DFT results

Crystal; Symmetry; System; Functional; Remark; Result
bulk solid LiF; Fm-3m; etch reaction LiF(s) + HNMe2(g) → Li(NMe2)(g) + HF(g); ωB97M-V//r2SCAN+rVV10; only r2SCAN+rVV10 has a lab check's verdict; overall reaction energy per atom removed 4.66 eV
amorphous InGaZnO4 with 6.9 OH per nm²; -; "reaction C3H9OSi* + H* → C3H10OSi at a full inhibitor layer of (dimethylamino)trimethylsilane (bound by SiMe3(NMe2) + H* → SiC3H9* + C2H7N; 3.4 per nm²), 1.16 nm² cell"; rev-vdW-DF2//r2SCAN+rVV10; "r2SCAN+rVV10 missed its lab check on layers' densities and losses; one patch of a glass that a learned potential made; the saddle may be that of another motion; the slab has a lower form"; activation barrier 1.31 eV
hcp Ru; -; substitutional Ni dopant; RPBE; the same calculation in PBEsol missed its lab check; isotropic principal value of the elastic dipole (positive if it expands the crystal) -4.1 eV
dissociation of adsorbed CH₂CCHCCH into CHCCHCCH* and H* on Al-terminated RuAl(100); -; -; RPBE//rev-vdW-DF2; not checked against measurements; reaction energy (each species adsorbed separately) 0.07 eV
ZrSiO₄ (amorphous); -; one He atom, at one cell's bottleneck, in a ring of 3 Zr, 4 Si and 7 O atoms, centred 1.59 Å from the nearest atom of the undisturbed glass, closest contact He to O 2.08 Å; r2SCAN+rVV10; a learned potential made the glass; "length of the hop over the barrier 4.6 Å; largest net move of an atom of the glass in the hop over the barrier 0.1 Å; barrier of that single hop from its shallower side (at coarser settings) 0.64 eV; barrier of that single hop from its deeper side (at coarser settings) 0.95 eV"
atomic Cl adsorbed on Al-terminated Al3Ta(110); -; -; optB88-vdW//rev-vdW-DF2; the same calculation in rev-vdW-DF2 missed its lab check on binding energies; "harmonic free energy of adsorption at 10 Pa (200 °C) -2.92 eV; harmonic free energy of adsorption at 10 Pa (300 °C) -2.72 eV; harmonic free energy of adsorption at 10 Pa (400 °C) -2.52 eV"
bare Mo(110); -; ordered monolayer of the phosphonic acid C10H6F17O3P (R-PO(OH)2 → RPO3* + H2, R = 1H,1H,2H,2H-perfluorodecyl), 3.58 molecules per nm², 1 per cell; rev-vdW-DF2; -; "number of gauche bonds in the tails 1 per cell; mean number of bonds to the surface 5 per molecule; mean bond length from the molecule's O to the surface's Mo 2.25 Å"
zinc-blende Ge₀.₅Si₀.₅; F4̄3m; N substituting for Ge; r2SCAN with HSE06 band edges; this method missed its lab check; "highest stable charge 0.00 e; lowest stable charge -1 e"
the aqueous cleavage of the Si-N bond of SiF3-NHSiH3 (a cluster model of silicon nitride) by water (helped by NH3); -; 3 further explicit waters, etchant at 1 mol/L, associative path; ωB97M-V/SMD//B3LYP-D4; this method missed its lab check; "Gibbs energy of the reactant complex relative to the separated reactants (25 °C) 25.5 kJ/mol; Gibbs energy of the first intermediate relative to the separated reactants (adduct, 25 °C) 7.5 kJ/mol; Gibbs energy of the second intermediate relative to the separated reactants (adduct, 25 °C) -38.2 kJ/mol; Gibbs energy of the third transition state relative to the separated reactants (H transfer, 25 °C) -4.6 kJ/mol; Gibbs energy of the third intermediate relative to the separated reactants (adduct, 25 °C) -14.3 kJ/mol; Gibbs energy of the fourth intermediate relative to the separated reactants (adduct, 25 °C) -7.8 kJ/mol"
bare Ir(111) surface; -; C atom (bonded to 2 H, O and C) of intact adsorbed EtOH, coverage 0.98 per nm²; PBEsol ΔSCF on r2SCAN+rVV10 geometries; not checked against measurements; core-level C 1s binding-energy shift (relative to C bonded to 2 H, O and C in gaseous EtOH, after adding the adsorbate-free surface's work function) -0.81 eV
gaseous B(CH2SiMe3)Cl2; -; name: dichloro(trimethylsilylmethyl)borane; ωB97X-D3(BJ); -; zero-point energy 3.983 eV
BuPO3H2 adsorbed on α-cristobalite SiO2(101) with 2.4 OSiMe3 and 2.4 OH per nm²; -; coverage 0.61 per nm², intact; r2SCAN+rVV10; "not checked against measurements; distant slab atoms move, so it may depend on the cell's size; one of several forms of this termination"; adsorption energy (negative if bound) -1.28 eV
reaction N2* → 2 N* on Si-terminated ZrSi2(021) (axes c < a < b); -; -; r2SCAN+rVV10//rev-vdW-DF2; not checked against measurements; reaction energy (each species adsorbed separately) -2.19 eV
clean (111) surface of bixbyite In₂O₃; -; reaction In(SCH3)2* + CH3SH(g) → In(SCH3)3* + H* (on O) at a top In atom (originally bonded to 5 O), 1.78 nm² cell; RPBE//r2SCAN+rVV10; "not checked against measurements; a state may be metastable"; reaction energy of the ligand's uptake -1.04 eV
gas-phase reaction MnCp(CO)2(thf) → MnCp(CO)2 + THF; -; thf: tetrahydrofuran; ωB97M-V//PBE0-D3(BJ); "this method missed its lab check; unsure, as CCSD(T) disagrees; a ground state's spin is unsure"; "bond dissociation enthalpy at 298 K 78.7 kJ/mol; Gibbs energy of reaction at 298 K and 1 bar 20 kJ/mol; Gibbs energy of reaction at 500 K and 1 bar -21 kJ/mol; Gibbs energy of reaction at 700 K and 1 bar -62 kJ/mol"
single N atom inserted into amorphous TiSi; -; mean over cells, most stable site half filled in equilibrium with ideal N2 gas; PBEsol on rescaled r2SCAN geometries; "not checked against measurements; a site's energy may be too low, if the glass itself settled; a learned potential made the glass"; "log10 of the gas pressure in bar (25 °C) -72.0; log10 of the gas pressure in bar (100 °C) -55.7; log10 of the gas pressure in bar (400 °C) -26.9"